compound & symmetry & case & functional & remark & result \\
\hline
copper & Fm3̄m, no. 225 & ordered W-for-Cu substitution (1 per 16 Cu sites), neutral Im-3m Cu₁₅W cell, [110] uniaxial tensile loading, all other stresses relaxed to zero & r²SCAN & - & volumetric strain at a tensile strain of 8.1% 1.2 %; volumetric strain at a tensile strain of 8.8% 1.2 %; volumetric strain at a tensile strain of 10% 1.0 % \\
ZrO2 & P42/nmc & tetragonal structure, in tension along [110], other stresses relaxed & r²SCAN & past the first instability in r2SCAN & volumetric strain at a tensile strain of 35% 34.6 %; volumetric strain at a tensile strain of 37.5% 38.1 %; volumetric strain at a tensile strain of 40% 41.8 %; volumetric strain at a tensile strain of 42.5% 45.3 %; volumetric strain at a tensile strain of 45% 48.9 %; volumetric strain at a tensile strain of 47.5% 51.3 % \\
silicon(IV) oxide & P4₁2₁2, no. 92 & α-cristobalite structure, tension along [100] under uniaxial stress & r²SCAN & - & volumetric strain at a tensile strain of 8.8% 9.5 %; volumetric strain at a tensile strain of 9.1% 9.6 %; volumetric strain at a tensile strain of 9.4% 9.7 %; volumetric strain at a tensile strain of 10% 10.0 %; volumetric strain at a tensile strain of 12.5% 10.6 %; volumetric strain at a tensile strain of 15% 11.1 % \\
platinum dialuminide & Fm3̄m, no. 225 & fluorite phase, (110)[11̄0] shear deformation with the remaining strain components free to relax & r²SCAN & past the peak, where the crystal may have given way; past the first instability in r2SCAN & relative volume change at 43.8% shear strain -10.1 % \\
Re & P63/mmc & in shear on (0001) along [2-1-10], other stresses relaxed & r²SCAN & in r2SCAN the structure is unstable, or nearly so, even before it's strained & relative volume change at 1.4% shear strain 0.0 %; relative volume change at 3.5% shear strain 0.1 %; relative volume change at 7% shear strain 0.3 %; relative volume change at 10.5% shear strain 0.5 %; relative volume change at 12.2% shear strain 0.7 %; relative volume change at 13% shear strain 0.7 % \\
aluminium arsenide & F4̄3m, no. 216 & isotropic in-plane tensile strain, (100) orientation, out-of-plane lattice spacing optimized & r²SCAN & - & volumetric strain under a biaxial strain of 24% 5.4 % \\